Formula, Symmetry, Case, Method, Remark, Result
tetragonal Au7GaSn2Sb2, "I4/mmm, #139", "neutral Sn-on-Au antisite (Sn_Au) (12-fold site), 24-atom cell, μ_i = μ_i(pure element)", r2SCAN, -, energy of formation 1.0 eV
tetragonal Ag4Al5, "I4/mmm, #139", "(100) face, film thickness 4.3 Å", r2SCAN, -, γ_surf 0.9 J/m^2
tetragonal TaW2Mo, "P4mm, #99", "neutral missing Mo atom (v_Mo), 32-atom cell, μ_i = μ_i(pure element)", MS0, doubtful: it includes the strain energy of another functional's geometry, energy of formation 4.2 eV
orthorhombic HgZn4S3Se2, "Imm2, #44", "(100) face, film thickness 7.9 Å", HSE06, -, computed band gap 2.5 eV
tetragonal Hf2MnFeIr2Al2, "P-4m2, #115", "Zn at the Mn position (Zn_Mn), 1 in every 4 substituted", r2SCAN, -, density of states within about 0.4 eV of the Fermi energy 0.474 states/eV per atom; spin polarization ratio near the Fermi energy 14.89 %; net spin magnetization integrated over the cell 14.81 μB; highest spin magnetic moment among all atomic sites 3.957 μB
β-HgS, "F-43m, #216", "Pt at the Hg position (Pt_Hg), 1 in every 16 substituted", PBEsol, "doubtful: the moment doesn't fit the electron count, so bands are partly filled on this k-mesh", net spin magnetization integrated over the cell 0.511 μB; highest spin magnetic moment among all atomic sites 0.165 μB
Nb14WRh, Cmmm, "neutral He interstitial, 32-atom cell, from the pure elements", PET-OMat-S (machine-learned potential), -, energy of formation 2.5 eV
Fr2ScInBr6, Fm-3m, "Zn substituting for In, 1 in 4", r2SCAN, -, net spin magnetization integrated over the cell 1.001 μB; highest spin magnetic moment among all atomic sites 0.388 μB
tetragonal GdOs2Si2, "I4/mmm, #139", -, PET-OMat-S (machine-learned potential), -, volume per atom 17 Å3/atom
monoclinic NbW2S3Te3, "Cm, #8", "sheet, 1 ML", rev-vdW-DF2, doubtful: it includes the strain energy of another functional's geometry, E_form -0.5 eV/atom
orthorhombic Ta5Al3, "Cmmm, #65", "Nb at the Ta position (Nb_Ta) (site 1 of 3), 1 in every 20 substituted", r2SCAN, -, lattice parameter along the a axis 8.559 angstrom; unit-cell edge length b 8.706 angstrom; lattice parameter c 3.655 angstrom; average distance from the dopant site to its 12 nearest neighbors 2.916 angstrom; volume change per atom 0.045 %
orthorhombic Rb2PdF2Cl2, "Cmmm, #65", "Br at the Cl position (Br_Cl), 1 in every 8 substituted", HSE06, -, computed widest gap in the density of states around E_F 3.367 eV; computed energy of the lowest unoccupied state relative to the highest occupied state 3.367 eV
orthorhombic Fe3Ga2Si4, "Cmcm, #63", -, LDA, -, density of states within about 0.4 eV of the Fermi energy 0.354 states/eV per atom
rhombohedral TaNiSi, "R-3m, #166", "(11-20) face, film thickness 7.7 Å", LDA, -, density of states within about 0.2 eV of the Fermi energy 0.786 states/eV per atom
orthorhombic Sr2SnO4, "Cmce, #64", "Mn at the Sn position (Mn_Sn), 1 in every 4 substituted", BEEF-vdW, -, net spin magnetization integrated over the cell 3 μB; highest spin magnetic moment among all atomic sites 2.717 μB
rhombohedral La3Ir2, "R-3, #148", "Sr at the La position (Sr_La) (10-fold site), dopant: Sr, 5.56%", vdW-DF2, -, density of states within about 0.4 eV of the Fermi energy 0.770 states/eV per atom
Ta2RuPt, C2/m, "(001) surface, 9.7 Å film", BEEF-vdW, doubtful: it includes the strain energy of another functional's geometry, γ_surf 2.4 J/m^2
hexagonal W2MoN3, "P-6m2, #187", -, PET-MAD-S 1.6 (machine-learned potential), -, G_Hill 120.8 GPa; modulus of elasticity (Hill average) 322.1 GPa; single-crystal elastic constant C11 505.8 GPa; single-crystal elastic constant C12 198.2 GPa; single-crystal elastic constant C13 223.5 GPa; single-crystal elastic constant C33 592.7 GPa
SrHOBr, P63mc, -, PBEsol, -, volume per atom 19 Å3/atom
tetragonal AgZnPO4, "I-4, #82", "Sb at the P position (Sb_P), 1 in every 5 substituted", r2SCAN+rVV10, -, ΔE_sub 5.1 eV
MgNi4Ga3, R-3m, "Al substituting for Ga (8-fold site), 1 in 12", SevenNet-l3i5 (machine-learned potential), -, ΔE_sub -0.6 eV
monoclinic Ti2TaSi4Ge2, "C2, #5", -, PET-OMAD-S (machine-learned potential), -, K_0 145 GPa
stannite MgCu2SnSe4, -, "Sb at the Sn position (Sb_Sn), 1 in every 4 substituted", HSE06, -, computed energy of the lowest unoccupied state relative to the highest occupied state 0.000 eV
tetragonal Mn3Au4, "I4/mmm, #139", "(110) face, film thickness 7.0 Å", PBEsol+DMFT, not the ground state, largest local d moment surviving at long times in the paramagnet 3.974 μB; largest instantaneous d-shell moment m_inst 4.044 μB